Calculated properties

Calculations on a Bi_Si center in Ge1 Mg2 N4 Si1 (Pmn21) (1 out of 4) with HSE06 yield a ΔE_sub of 6.83 eV.